Calculated properties

Calculations on a H substitutional on O (H_O) (next to 3 Mg and 1 Zn) in MgZnO2 (space group P3m1) (1 in every 16 substituted) with DFT (LDA) yield a calculated largest Eg near the Fermi energy of 1.475 eV and a calculated HOMO-LUMO gap of 0.000 eV. In experiments on Mg0.5Zn0.5O (alloy), the band gap is 4.5 eV (film).

With DFT-PBEsol, we obtain for a Si substitutional on N (Si_N) in a sheet of BN (1 in every 16 substituted) a calculated largest Eg near the Fermi energy of 2.477 eV and a calculated HOMO-LUMO gap of 0.764 eV.

Calculations on a Ge substitutional on P (Ge_P) in beta-Mg2P2O7 (16.7% Ge doping) with DFT-PBEsol yield a calculated largest Eg near the Fermi energy of 4.991 eV and a calculated HOMO-LUMO gap of 0.000 eV.

Calculations on a Ga substitutional on Si (Ga_Si) in ScInSi2O7 (space group C2) (1 in every 6 substituted) with hybrid DFT (HSE06) yield a calculated largest Eg near the Fermi energy of 3.774 eV, a calculated HOMO-LUMO gap of 1.511 eV, a total magnetization of the cell of 1 μB and a largest on-site spin moment of 0.377 μB.

Calculations on a Te substitutional on Se (Te_Se) (site 2 of 2) in KSbSe2 (space group P2/c) (1 in every 16 substituted) with B3LYP yield a calculated largest Eg near the Fermi energy of 2.269 eV and a calculated HOMO-LUMO gap of 2.269 eV.

With HSE03, we obtain for a neutral F interstitial in Mo2SSe3 (space group P3m1) (24-atom cell) a calculated largest Eg near the Fermi energy of 0.548 eV and a calculated HOMO-LUMO gap of 0.000 eV.

Calculations on a S substitutional on Cl (S_Cl) (site 1 of 3) in K6Cl5Br (space group C2/m) (10% S doping) with DFT-PBEsol yield a calculated largest Eg near the Fermi energy of 3.834 eV and a calculated HOMO-LUMO gap of 0.000 eV.

Calculations on a Sb substitutional on Ge (Sb_Ge) in a sheet of GeTiO3 (25% Sb doping) with hybrid DFT (HSE06) yield a calculated largest Eg near the Fermi energy of 1.615 eV, a calculated HOMO-LUMO gap of 0.996 eV, a total magnetization of the cell of 1 μB and a largest on-site spin moment of 0.432 μB.

With DFT-PBE, we obtain for a neutral vacancy on the S sublattice (V_S) (site 1 of 3) in 6H-ZnS (36-atom simulation cell) a calculated largest Eg near the Fermi energy of 1.848 eV and a calculated HOMO-LUMO gap of 1.848 eV. Measurements on undoped ZnS (6H, P63mc) find a band gap of 3.84 eV.

With DFT-PBEsol, we obtain for neutral Ge on the Si site (Ge_Si) in GeSiS2Se2 (space group C2) (30-atom simulation cell) a calculated largest Eg near the Fermi energy of 1.524 eV and a calculated HOMO-LUMO gap of 1.524 eV.

With TPSS, we obtain for AlBN2 (space group P-4m2) a calculated largest Eg near the Fermi energy of 3.075 eV and a calculated HOMO-LUMO gap of 3.075 eV.

Calculations on neutral Si on the Ge site (Si_Ge) (site 1 of 3) in Ge3Si (space group R-3m) (72-atom simulation cell) with PBE0@PBE yield a calculated largest Eg near the Fermi energy of 1.563 eV and a calculated HOMO-LUMO gap of 1.563 eV.

With HSEsol, we obtain for Al2SbAs (space group P-4m2) a calculated largest Eg near the Fermi energy of 1.312 eV and a calculated HOMO-LUMO gap of 1.312 eV.

With DFT (r2SCAN), we obtain for the neutral S self-interstitial (S_i) in rock-salt MgS (space group Fm-3m) (32-atom simulation cell) a calculated largest Eg near the Fermi energy of 3.114 eV and a calculated HOMO-LUMO gap of 3.114 eV.

With hybrid DFT (HSE06), we obtain for zinc-blende SiSn a calculated largest Eg near the Fermi energy of 1.116 eV and a calculated HOMO-LUMO gap of 1.116 eV.

Calculations on neutral Cu on the Al site (Cu_Al) in 2H delafossite CuAlO2 (32-atom simulation cell) with AM05 (remark: doubtful: the moment doesn't fit the electron count, so bands are partly filled on this k-mesh) yield a calculated largest Eg near the Fermi energy of 1.458 eV and a calculated HOMO-LUMO gap of 0.000 eV.